With optB88-vdW//rev-vdW-DF2, we obtain for Mo(C6H6)2* → Mo(C6H6)* + C6H6* on tetragonal MoSi2(112) (Si-terminated) with 4.8 CH3/nm² preadsorbed (supercell area of 1.65 nm²) (remark: the same calculation in rev-vdW-DF2 missed its lab check on clean surfaces' barriers; the barrier may be too high, as the path starts above the reactants' lowest state; the layer rearranges into a higher form than its reference, and a lower one may exist; the path may rise further; only an estimate, as no saddle converged) an activation barrier from the adsorbed reactant of 0.79 eV and an energy of the transition state relative to the gas-phase reactant of 0.04 eV.